monoclinic MoFe2O4 in C2/m, no. 12 by r²SCAN+U → average discharge voltage to a 1.5 V cutoff vs. Li metal 1.89 V, gravimetric Li capacity (1.5 V lower cut-off) 296 mAh/g, volume change on Li uptake down to 1.5 V 31 %, theoretical Fe redox share of the capacity, assuming full reduction 67 %
monoclinic Pd13Ni3Te2 in C2/m, no. 12 by r2SCAN meta-GGA → mean atomic volume 15 Å³ per atom
tetragonal PtFe3MnB4(111) in P4_2mc, no. 105 by r2SCAN meta-GGA → E_surf 2.0 J m⁻²
NiScAlS4 in P4122 by r²SCAN+rVV10 → max. atomic moment 1.43 μB, magnetisation μ0M 0.00 T, energy change from FM to the most stable non-FM ordering -14 meV per magnetic atom
monoclinic MoBiSmO5 in C2/m, no. 12 by r²SCAN+rVV10 (remark: 4f moments left out) → magnetic moment per atom 0.0 μ_B/atom
Ni3CuAl4 in P4/mmm by r2SCAN meta-GGA → volumetric mass density 6.01 g/cc, decomposition energy (negative if stable) 11 meV/atom, atomization energy per atom 4.60 eV atom⁻¹, DOS at the Fermi level 0.31 per eV per atom
rhombohedral Co7H in R-3m, no. 166 by r2SCAN meta-GGA → magnetic moment per atom 1.4 μ_B/atom
tetragonal Fe2Bi4O9 in P-42_1c, no. 114 by r²SCAN+U → magnetic moment per atom 0.0 μ_B/atom
ramsdellite MnO2(001) by r²SCAN+U → ionization potential 7.4 eV
monoclinic SnNa5P3 in P2_1/c, no. 14 by HSE06 hybrid DFT → formation enthalpy -0.4 eV atom⁻¹
hexagonal Au2Mn3Ca in P6/mmm, no. 191 by r2SCAN meta-GGA → incompressibility 76 GPa
W3O5 in Pnma by r2SCAN meta-GGA → formation enthalpy -1.9 eV atom⁻¹
tetragonal VAl2O4 in P4_122, no. 91 by r2SCAN meta-GGA → shear modulus G 109 GPa, Young modulus 280 GPa
tetragonal Zn4Cr2Lu(001) in I4/mmm, no. 139 by r2SCAN meta-GGA → workfunction 3.6 eV
orthorhombic SnZr6Si2 in Pnma, no. 62 by r2SCAN meta-GGA → volumetric mass density 6.35 g/cc, decomposition energy (negative if stable) 133 meV/atom, atomization energy per atom 5.81 eV atom⁻¹, DOS at the Fermi level 0.78 per eV per atom
trigonal Ga2ZnSiN4 in P3m1, no. 156 by r2SCAN meta-GGA → volumetric mass density 5.43 g/cc, decomposition energy (negative if stable) 237 meV/atom, atomization energy per atom 4.44 eV atom⁻¹
monoclinic Mo4Sr4O11 in C2/m, no. 12 by r2SCAN meta-GGA → magnetic moment per atom 0.0 μ_B/atom
cubic Mn3Si in Fm-3m, no. 225 by r2SCAN meta-GGA → formation enthalpy -0.2 eV atom⁻¹; vs measured: formation enthalpy = -103 kJ/mol (298 K)
Cu2HgBeO5 in P21/m by r²SCAN+rVV10 → mean atomic volume 11 Å³ per atom
orthorhombic VPbCsSe4 in Pnma, no. 62 by HSE06 hybrid DFT → theoretical direct band gap 2.05 eV, theoretical band gap in the presence of spin-orbit coupling 1.96 eV
trigonal SnCr2Ge in P-3m1, no. 164 by r2SCAN meta-GGA → magnetic moment per atom 0.0 μ_B/atom
monoclinic Ba2AsO4F in C2/m, no. 12 by r2SCAN meta-GGA → formation enthalpy -2.8 eV atom⁻¹
Cu5GaO3S in Cmc21 by r²SCAN+rVV10 → theoretical bandgap 0.8 eV
Li11TiP5 in Cm by r2SCAN meta-GGA → volumetric mass density 1.78 g/cc, decomposition energy (negative if stable) 19 meV/atom, atomization energy per atom 3.12 eV atom⁻¹